Simulation summary

Formula; Space group; Theory; net spin moment [Bohr magnetons per atom]
Zn2SeBr2; #36; HSE06+D3; 0.00
NbCuN2; #166; r²SCAN; 0.00
MgB2O4; C2/c; r²SCAN; 0.00
GaAlSe2; R3m; r2SCAN+rVV10; 0.00
Ge2Sb2Te5; #8; r2SCAN+D4; 0.00
MgCuGa5; P4/mmm; r²SCAN; 0.00
ZnThC; #63; r²SCAN; 0.00
LiGeSbTe; Pmn21; HSE; 0.00
Ni3MgCa2N3; #189; r²SCAN; 0.00
ZrRuAs; P-62m; r2SCAN+rVV10; 0.00
LaBrCl; #129; r2SCAN+rVV10; 0.00
ordered TlI1.5Br0.5; #107; r²SCAN; 0.00